Simulation summary

HfO2 (Pca21), La on Hf's site next to Ta on Hf's site, charge +1, spin 1/2, about C1 symmetry, nucleus: Hf with 7 O at 2.02 to 2.24 Å, 2.09 Å from the atom with the most spin by PBEsol on HSE06 geometries (remark: a lower, rearranged state exists; the electron may be partly the host's own; the isotropic part lacks core polarization) → A_iso(¹⁷⁷Hf) -17.1 MHz, dipolar ¹⁷⁷Hf hyperfine coupling constant T (A∥ = a_iso + 2T) -0.73 MHz